DFT results

r2SCAN + defect scattering theory predicts that a substitutional Co impurity at the Si site in titanium silicide TiSi2 in Cmcm (Si 4c site with nearest-neighbor Si at 2.51 Å) (remark: not checked against measurements; its electronic state is unsure) has a direction-averaged residual resistivity per atomic percent in the dilute limit of 81.3 μΩ cm per at.%, an a-axis residual resistivity per atomic percent in the dilute limit of 47.3 μΩ cm per at.%, a dilute-limit defect resistivity per at.% for current along b of 143 μΩ cm per at.% and a specific residual resistivity along the c axis (dilute limit) of 53.3 μΩ cm per at.%.
PBEsol + defect scattering theory gives Pd on Cu's site in Cu in Fm-3m a dρ_0/dc (c → 0) of 0.814 μΩ cm per at.%.
PBEsol + defect scattering theory predicts that Si vacancy in Pt2Si in I4/mmm (remark: not checked against measurements; spin-orbit coupling would change it) has a direction-averaged residual resistivity per atomic percent in the dilute limit of 5.24 μΩ cm per at.%.
r2SCAN + defect scattering theory gives Cu on Si's site in Ni2Si in Pnma (remark: not checked against measurements) a direction-averaged residual resistivity per atomic percent in the dilute limit of 10.8 μΩ cm per at.%, an a-axis residual resistivity per atomic percent in the dilute limit of 10.2 μΩ cm per at.%, a dilute-limit defect resistivity per at.% for current along b of 10.1 μΩ cm per at.% and a specific residual resistivity along the c axis (dilute limit) of 12.0 μΩ cm per at.%.
PBEsol + defect scattering theory predicts that substitutional Ag in Nb in Im-3m has a dρ_0/dc (c → 0) of 3.37 μΩ cm per at.%.
r2SCAN + defect scattering theory predicts that substitutional Cl in Au in Fm-3m has a dρ_0/dc (c → 0) of 7.60 μΩ cm per at.%.
LAK + defect scattering theory predicts that N at an interstitial site in Ir-Al compound IrAl in Pm-3m (remark: not checked against measurements; may not be converged with the cell's size; spin-orbit coupling would change it) has a dρ_0/dc (c → 0) of 47.9 μΩ cm per at.%.
r2SCAN + defect scattering theory predicts that off-center C on Al's site in Zr4Al3 in P6/mmm (remark: not checked against measurements; another form has nearly the same energy) has a direction-averaged residual resistivity per atomic percent in the dilute limit of 16.0 μΩ cm per at.%, an a-axis residual resistivity per atomic percent in the dilute limit of 21.9 μΩ cm per at.% and a specific residual resistivity along the c axis (dilute limit) of 4.25 μΩ cm per at.%.